Calculated properties

* Re2FeO8 in C2/m: HSE06 max. atomic moment 3.49 Bohr magnetons, spontaneous magnetization 0.00 T
* AlNiSc4Si4 in Pmmn: r²SCAN magnetization M 0.00 μ_B/atom
* HfCdLi2S4 in Pmn21: r²SCAN crystallographic density D_x 3.90 g/cm³, E_compound − E_competing phases 102 meV/atom, energy of cohesion 4.20 eV/atom
* InKP2 in P21: r2SCAN+rVV10 ΔE_f -0.46 eV/atom